r2SCAN predicts that monoclinic SiGe₇ (#8) (+2% biaxial strain in the (010) plane) has an E_strained − E_unstrained of 9.326 meV per atom and an average in-plane normal stress (+ tensile, − compressive) of 3.441 GPa.